First-principles data

O_i near the SiO2/4H-SiC(0001) and (000-1) interfaces (structure model 3), 1.0 Å into the amorphous SiO2 from interface 1, the Si face, (0001), of 4H-SiC against SiO2, bonded to 2 Si at charge 0, bonded to 2 Si at charge -2
functional: TASK
remark: one site in one model; its rebonding leaves an atom further out short of a bond; the defect moves or rebonds away from this site; the same calculation in HSE06 missed its lab check
effective correlation energy U for defect charge q = -1: -1.11 eV

the reaction MoCp(CO)2(NO)* → Mo(CO)2(NO)* + (Cp)* on Mo(321) precovered with 10.8 NH per nm², 1.67 nm² cell
functional: RPBE//rev-vdW-DF2
remark: the surface itself rearranges; an adsorbed state may be short-lived; it may split as it lands; the barrier may be far too high, as the path may not begin at the reactant's lowest pose; only an estimate, as no saddle converged
transition-state energy relative to the adsorbed reactant: 2.99 eV

gas-phase dissociation TaO(OH)(OtBu)2 → Ta(OH)(OtBu)2 + O
functional: r2SCAN-D4//ωB97X-D3(BJ)
remark: not checked against measurements
dissociation energy at 0 K: 8.27 eV

(001)Si/SiO2 structure, added Sb atom (bonded to 3 Si at 2.57 to 2.63 Å; 0.3 Å into the Si from the interface) at a Si dangling bond (backed by three Si, a model of the Pb1 centre) with Sb in place of the Si (charge 0; 0.3 Å into the Si from the interface) in a stack
functional: hybrid DFT (HSE06)
remark: one small model of the interface
ground-state Sb partial charge from intrinsic atomic orbitals: 0.00 e

Pca2₁ Hf0.25Zr0.75O2 with 6.25% Y on cation sites, compensated by vacancies on 1.56% of O sites, stress-free, one quasi-random Zr23Hf7Y2O63 cell, lowest unconstrained path found for polarization reversal in 32 formula units
functional: DFT (r2SCAN)
remark: not checked against measurements
ΔE_sw (switching barrier): 31.8 meV per formula unit

monoclinic ZrO2, complex formed by a Si-for-Zr substitution and an Y-for-Zr substitution, charge 0, spin 1/2, about C1 symmetry
functional: r2SCAN on HSE06 geometries
remark: a lower, rearranged state exists
total spin population on the O atoms: 1.03 electrons
total spin population on the Si atoms: 0.00 electrons
total spin population on the Y atoms: 0.00 electrons
total spin population on the Zr atoms: -0.03 electrons

amorphous gallium-zinc oxide (1:5 Ga:Zn), O atom (bonded to 4 Zn; 3.11 Å from the defect) at an O vacancy holding two H (charge +2; as one H on metal and a hydroxyl; the missing O was bonded to 4 Zn; nearest metals Zn at 1.9 Å, Zn at 2.0 Å, Zn at 2.4 Å, Zn at 2.7 Å and Zn at 3.5 Å)
functional: DFT (r2SCAN)
remark: not checked against measurements; a learned potential made the glass; without the cell's charged background, about 0.2 eV higher per unit of positive charge; with the core hole its sign may differ
initial-state ΔBE(O 1s) vs. the O mean in the defect-free film: 0.29 eV
ΔE_B(O 1s, initial state) with respect to the same site in the defect-free cell: 0.37 eV

Ru in P63/mmc, No. 194, atomic sulfur adsorbed on the (0001) surface, unreconstructed, with the B step (close-packed, with a triangular microfacet), on the vicinal (01-19) surface with terraces 10.5 Å wide on average, between A and B steps in turn, one S per 8.1 Å of step, with S in the terrace's middle, in an fcc hollow, bonded to 3 Ru of the terrace
functional: r2SCAN+rVV10 on rescaled PBEsol geometries
remark: not checked against measurements
ΔE vs. lowest-energy terrace site: 0.15 eV

cleavage of the Si–O bond by aqueous HF2⁻ in the SiF3-OSi(OH)F2 cluster model of SiO2, 3 further explicit waters, etchant at 1 mol/L, an alternative to the lowest path found, associative path
functional: ωB97M-V/SMD//B3LYP-D4
remark: this method missed its lab check; rough, as a constrained structure stands in for a saddle
Gibbs energy of activation at 25 °C taken as the largest increase from the reactants or any preceding minimum: 35.2 kJ/mol

chlorine atom adsorbed on the Si termination of NbSi2(10-12), 1.0 Cl atoms/nm², most stable site
functional: rev-vdW-DF2
remark: this method missed its lab check on pure metals; a host atom moved far off its site
chemisorption energy of Cl relative to HCl(g) − ½ H2(g), negative if exothermic: -1.44 eV

wet-etch reaction in which liquid water breaks the Ge-Ge bond of germanium modeled as a Ge(GeH3)(OH)2-GeH3 cluster, 1 further explicit water, in pure water, direct path with no adduct
functional: ωB97M-V/C-PCM//B3LYP-D4
remark: this method missed its lab check
G(reactant complex) − G(separated reactants) at 25 °C: 12.4 kJ/mol
relative free energy of the transition state with respect to the separated reactants, Ge-O forms, Ge-Ge breaks and H transfers, 25 °C: 153.2 kJ/mol
relative Gibbs energy of the post-reaction complex (25 °C, separated reactants as zero): 15.7 kJ/mol

a single W adatom on Al(111) with Ta in a quarter of its top layer
functional: transition-state theory on r2SCAN+rVV10
remark: not checked against measurements; the adatom is metastable, as it's lower once it enters or rearranges the surface; the added element's arrangement is assumed; the prefactor is assumed, and may be tenfold off
per-path rate constant for adatom exchange with a surface atom at 25 °C: 7.5e-06 s⁻¹
per-path rate constant for adatom exchange with a surface atom at 100 °C: 0.026 s⁻¹
per-path rate constant for adatom exchange with a surface atom at 250 °C: 280 s⁻¹
per-path rate constant for adatom exchange with a surface atom at 400 °C: 47000 s⁻¹

gaseous Mn(OH)(acac), name: (acetylacetonato)(hydroxo)manganese
functional: PBE0-D3(BJ)//ωB97X-D3(BJ)
remark: not checked against measurements
first vertical ionization energy: 8.28 eV
adiabatic ionization energy (AIE): 7.42 eV
electron affinity at the fixed neutral geometry: 0.18 eV
adiabatic electron affinity E_ea: 0.47 eV
vertical detachment energy of the anion: 0.77 eV

amorphous HfO2 with 6.7 F per nm², surface Hf atom (bonded to 3 O and 3 F, and to F of the adsorbate; 2.7 Å below the adsorbate-free surface's top heavy atom) beside intact adsorbed HF, coverage 0.84 per nm²
functional: r2SCAN ΔSCF on r2SCAN+rVV10 geometries
remark: its lab check passed, but had no case like this; one small patch, and a learned potential made the glass; the surface is metastable, as it has a lower form; at best metastable, as a reacted form is lower; a bond of the surface opens; less sure for a transition metal in a compound
Hf 4f7/2 binding energy shift relative to the substrate peak: 0.82 eV
Hf 4f7/2 BE shift from the substrate line (initial-state part only): 0.54 eV
final-state component of the Hf 4f7/2 CLS (referenced to the substrate line): 0.28 eV

lone Os ad-atom on Ni(100)
functional: transition-state theory on r2SCAN+rVV10 with RPBE's prefactor
remark: this method missed its lab check on barriers; the prefactor is assumed, and may be tenfold off
per-path rate constant for adatom exchange with a surface atom at 25 °C: 1.1e-05 s⁻¹
per-path rate constant for adatom exchange with a surface atom at 100 °C: 0.034 s⁻¹
per-path rate constant for adatom exchange with a surface atom at 250 °C: 320 s⁻¹
per-path rate constant for adatom exchange with a surface atom at 400 °C: 52000 s⁻¹

Ge(110), with one H on each top Ge atom, etch step (*Ge)(*GeH)GeF2 + HF(g) + HF(g) → (*Ge)GeF3 + *GeH2 + HF(g) (HF breaking the Ge-Ge chain bond, with a second HF as the proton's relay; once the site has reacted with 1 HF), 1.36 nm² cell
functional: RPBE//r2SCAN+rVV10
remark: r2SCAN+rVV10 missed its lab check on barriers
E(TS) − E(adsorbed reactants): 2.07 eV
E(TS) − E(separated reactants): 1.66 eV
E(TS) − E(adsorbed products): 1.01 eV

amorphous In-Ga-Zn oxide (In:Ga:Zn = 1:4:1), O atom (bonded to 3 In and 1 Ga; 3.62 Å from the defect) at an O vacancy (charge 0; the missing O was bonded to 1 In, 2 Ga and 1 Zn; nearest metals Ga at 1.5 Å, Zn at 1.8 Å, In at 2.3 Å, Ga at 2.8 Å and Zn at 3.1 Å)
functional: DFT (r2SCAN)
remark: such values missed their lab check; a learned potential made the glass
¹⁷O QCC (C_Q): 3.42 MHz
electric field gradient asymmetry parameter: 0.71

Ir_Ru in RuAl(110) (Al/Ru-terminated, site depth 4.2 Å)
functional: rev-vdW-DF2
height of Ir relative to the top atomic plane of the clean surface: -4.22 angstrom
Ir displacement from the ideal lattice site: 0.01 angstrom
minimum Ir–Al interatomic distance: 2.60 angstrom
minimum Ir–Ru interatomic distance: 2.98 angstrom
AIM atomic charge q_Ir: -2.42 e
greatest distance moved by a host atom: 0.02 angstrom

TiSi in Pnma, Ru on Si's site
functional: RPBE on r2SCAN geometries
remark: not checked against measurements
solution energy of Ru relative to bulk Ru and bulk Si: 1.45 eV

exchange reaction PtCl2(CO)2(g) + GeH4(g) → PtHCl(CO)2(g) + GeH3Cl(g)
functional: ωB97X-D3(BJ)
Pt-H bond length in the first product (bond formed by the reaction): 1.58 angstrom
Mayer bond index for the Pt-H bond formed in the first product: 0.85
Hirshfeld atomic charge of platinum in product 1: 0.22 e
length of the newly formed Ge–Cl bond in the second product: 2.15 angstrom
Ge-Cl Mayer BO (bond formed, product 2): 1.01
q(Ge) (Hirshfeld, second product): 0.33 e

H_i point defect near the interface of a-HfO2 on a-SiO2, 4.0 Å into the amorphous HfO2 from interface 1, bonded to 1 O at charge +2, bonded to 3 Hf at charge -1
functional: TASK
remark: one site in one model; a metastable level in HSE06; the glass itself may hold the carrier; the H stays a proton, with its electrons on the stack's own atoms; the same calculation in HSE06 missed its lab check
E_t − E_v (+1/0), a-HfO2: 5.22 eV

a bilayer of α-In2Se3-type Ga2Te3 (fourfold side down) on α-In2Se3-type Ga2Te3 (fourfold side up) sliding from AcBbA BcCaB to AcBbA CaAbC stacking, sites lettered from the bottom, anions in capitals
functional: optB86b-vdW
remark: not checked against measurements; rough, as the gap is nearly or fully closed; a layer's own planes slip at some shifts, so it may keep its form only by symmetry
change in the vacuum-to-vacuum electric potential difference, top minus bottom: 35.5 mV
reversible 2D polarisation P_⊥ (half the absolute change in perpendicular dipole moment per unit area): 0.157 pC/m

cleavage of the Si–O bond by aqueous OH⁻ in the Si(OH)2F-OSiH3 cluster model of SiO2, 6 further explicit waters, etchant at 1 mol/L, associative path
functional: ωB97M-V/C-PCM//B3LYP-D4
remark: this method missed its lab check
Gibbs energy of activation at 25 °C taken as the largest increase from the reactants or any preceding minimum: 57.0 kJ/mol
per-bond log10 TST rate (rate in s⁻¹) for 1 M etchant at T = 25 °C: 2.8

perovskite BaZrO3 with 1 Bi for Ba and 1 Na for Ba in 8 formula units, lowest arrangement found, stress-free, space group Pm, pseudocubic axes a ≤ b ≤ c
functional: DFT (LDA)
remark: the same calculation in PBEsol on the r2SCAN+rVV10 structure missed its lab check
high-frequency dielectric constant along a: 5.00
bb component of the electronic dielectric tensor: 4.93
optical-frequency dielectric constant for E ∥ c: 4.92

AlOs in Pm-3m, No. 221, Br hopping between interstitial positions, under 1 bar each of HBr and H2, as if the solution stayed dilute and no compound formed
functional: PBEsol + harmonic transition-state theory on rescaled r2SCAN geometries and vibrations
remark: not checked against measurements; the small cell strains the interstitial, raising its energy; the small cell strains the saddle, raising its energy
base-10 logarithm of the permeability in atoms per meter per second at 100 °C: -109.5
base-10 logarithm of the permeability in atoms per meter per second at 400 °C: -53.2
base-10 logarithm of the permeability in atoms per meter per second at 800 °C: -27.0

first transition state in the aqueous cleavage of the Hf-O bond of Hf(OH)3-OSi(OH)3 (a cluster model of a silicate of Hf) by HCl, 3 further explicit waters, etchant at 1 mol/L, its parts already together, a path on which the metal first binds the new group; at this point: Hf-Cl forms
functional: B3LYP-D4/C-PCM
magnitude of the unstable-mode frequency: 95 cm^-1

Si(110), with one H on each top Si atom, then modified (added HCl: 3.2 per nm²), recoil ejection of Cl from the surface, kick along the outward normal to the Cl atom, which has 1 Cl-Si bond to the surface and is outermost, 1.25 nm² cell at 0 K
functional: DFT (r2SCAN)
remark: Bader's method divides the host's own bonds unreliably
average Bader charge on the bonded Si neighbours prior to recoil: 1.87 e

rocksalt PbSe in Fm-3m, No. 225, Nb-for-Pb substitution
functional: r2SCAN+rVV10 with HSE06 band edges
remark: this method missed its lab check on levels
ZPL for capture of a valence-band hole (initial charge state +2): 0.50 eV
structural relaxation energy after a defect of charge +2 captures a hole: 0.20 eV
mean energy of the phonons coupled to hole capture by a centre of charge +2: 19 meV
lower bound on the HR factor for hole capture at charge +2: 10.4
classical hole capture barrier (q = +2): 0.12 eV
emission linewidth at 300 K for hole capture by the +2 charge state: 0.24 eV

Sn(NMe2)4 adsorbed on a free monolayer of WS2, coverage 0.72 per nm², intact
functional: RPBE-D3//r2SCAN+rVV10
remark: not checked against measurements
ΔE_ads (negative means binding): -0.84 eV

product complex of the gas-phase reaction Hf(MeCp)2(CH3)2 + Si(NH2)4 → Hf(MeCp)(CH3)2(NH2) + Si(NH2)3(cyclo[C(CH3)CHCHCHCH]), singlet; second reactant: a molecular model of an amino group; surface modeled: silicon nitride
functional: ωB97M-V//ωB97X-D3(BJ)
remark: not checked against measurements
ΔH_298 with respect to the isolated reactants: 81.9 kJ/mol

Ni/Ir(100), single adatom at a close-packed step
functional: transition-state theory on r2SCAN+rVV10
remark: this method missed its lab check on barriers; functionals disagree on its spin
hopping rate per path for step descent at 25 °C: 6.6e-08 s⁻¹
hopping rate per path for step descent at 100 °C: 0.00063 s⁻¹
hopping rate per path for step descent at 250 °C: 22 s⁻¹
hopping rate per path for step descent at 400 °C: 7200 s⁻¹

AlSb (F-43m) with O on 3.12% of the Sb sites (5.4×10²⁰ cm⁻³), periodic array of neutral dopants, at the undoped r2SCAN+rVV10 lattice, site symmetry 3m, no spin-orbit coupling
functional: DFT (r2SCAN)
remark: not checked against measurements
doping-induced shift of the lowest level of the split valence band edge (majority spin): -0.121 eV
spectral wt. (lowest VB-edge sublevel, maj. spin): 14 %
energy of the second-lowest majority-spin VBM-derived level relative to the undoped VBM: -0.045 eV
spectral weight of the second-lowest VBM-derived level (majority spin): 58 %
energy shift on doping of the third-lowest valence-band-edge state, majority spin: 0.071 eV
share of spectral weight in the third-lowest sublevel of the split VBM, majority spin: 15 %